formula	symmetry	case	theory	result
Ir-Cu-Zn compound Ir₂CuZn₅	I4/mmm, no. 139	Cu_Zn (q = 0) center (next to 4 Ir and 8 Zn), simulation box of 32 atoms	vdW-DF-C09	near-Fermi-level density of states (DOS, window half-width ≈ 0.4 eV) 0.320 states/eV per atom
Cr3Si-type Mo₃Pt	-	Mn_Mo center, 1 in every 24 substituted	HSE06 hybrid DFT	near-Fermi-level density of states (DOS, window half-width ≈ 0.4 eV) 0.721 states/eV per atom; spin polarization P close to the Fermi level -2.46 %; net spin magnetisation per cell 3.872 Bohr magnetons; largest local spin magnetic moment μ_spin 3.927 Bohr magnetons
Co-Ni-Cu compound Co₅NiCu₁₀	Amm2, no. 38	-	DFT (PBEsol)	near-Fermi-level density of states (DOS, window half-width ≈ 0.4 eV) 0.984 states/eV per atom; spin polarization P close to the Fermi level -63.75 %; largest local spin magnetic moment μ_spin 1.601 Bohr magnetons; mixing energy relative to Ni₃Cu₅ and Co₃Cu₅ in the Fmmm structure 9.767 meV per atom
Mg-Au-Al compound MgAu₅Al	P4/mmm, no. 123	Ag_Au center (12-fold site), 1 in every 20 substituted	r²SCAN+SOC	near-Fermi-level density of states (DOS, window half-width ≈ 0.4 eV) 0.274 states/eV per atom
tantalum ruthenium selenide Ta₃RuSe₈	Cm, no. 8	Taᵢ (q = 0) center, simulation box of 24 atoms	MS-B86bl	near-Fermi-level density of states (DOS, window half-width ≈ 0.4 eV) 0.401 states/eV per atom
Hf-Ni-Pd-Ga compound Hf₆NiPd₅Ga₆	P3, no. 143	far configuration	HISS	near-Fermi-level density of states (DOS, window half-width ≈ 0.4 eV) 0.240 states/eV per atom
Au-Ni-Sn compound Au₂Ni₃Sn₂	R-3m, no. 166	-	DFT (PBEsol)	near-Fermi-level density of states (DOS, window half-width ≈ 0.4 eV) 0.492 states/eV per atom
Fe-Pd-Ni compound Fe₆PdNi₅	Cmmm, no. 65	Oᵢ (q = 0) center, simulation box of 36 atoms	HSE06 hybrid DFT	near-Fermi-level density of states (DOS, window half-width ≈ 0.4 eV) 0.356 states/eV per atom; spin polarization P close to the Fermi level -40.98 %; largest local spin magnetic moment μ_spin 3.341 Bohr magnetons